Simulation summary

RbAu intermetallic (space group No. 221); HSE06; calculated direct band gap: 2.066 eV